r2SCAN+U run on CrAs2O7 (P21/c, no. 14) finished: density = 3.91 g cm⁻³
DFT (PBE) run on Li2ZrTeO6 (R3, no. 146) finished: density = 4.94 g cm⁻³, formation energy with respect to competing phases = 13 meV atom⁻¹, cohesion energy = 5.14 eV atom⁻¹
r2SCAN+rVV10 run on PbCoIO6 (P312) finished: density = 6.83 g cm⁻³, formation energy with respect to competing phases = -35 meV atom⁻¹, cohesion energy = 3.89 eV atom⁻¹
r2SCAN meta-GGA run on Tl5BiO4 (P-1, no. 2) finished: density = 9.02 g cm⁻³, formation energy with respect to competing phases = 28 meV atom⁻¹, cohesion energy = 3.20 eV atom⁻¹
r2SCAN+U run on CsZnCoF6 (Imma, no. 74) finished: density = 4.45 g cm⁻³
DFT (PBE) run on YPtB (P213, no. 198) finished: density = 9.76 g cm⁻³, formation energy with respect to competing phases = 108 meV atom⁻¹, cohesion energy = 6.19 eV atom⁻¹, density of states at the Fermi level = 0.36 per eV per atom
r2SCAN+U run on CoMnTeO6 (P42nm) finished: density = 5.98 g cm⁻³
r2SCAN meta-GGA run on KI2 (Cmme, no. 67) finished: density = 3.62 g cm⁻³, formation energy with respect to competing phases = 137 meV atom⁻¹, cohesion energy = 2.13 eV atom⁻¹, density of states at the Fermi level = 0.51 per eV per atom
DFT (PBE) run on H3B7O9 (R3) finished: density = 0.70 g cm⁻³, formation energy with respect to competing phases = 24 meV atom⁻¹, cohesion energy = 5.99 eV atom⁻¹
r2SCAN+rVV10 run on TlLu2AuSe4 (R-3m, no. 166) finished: density = 8.77 g cm⁻³, formation energy with respect to competing phases = 140 meV atom⁻¹
r2SCAN meta-GGA run on Cs2LiRuO4 (Cmc21, no. 36) finished: density = 4.67 g cm⁻³, cohesion energy = 4.08 eV atom⁻¹
r2SCAN meta-GGA run on Cr2F7 (Imma, no. 74) finished: density = 3.27 g cm⁻³, formation energy with respect to competing phases = 19 meV atom⁻¹, cohesion energy = 4.32 eV atom⁻¹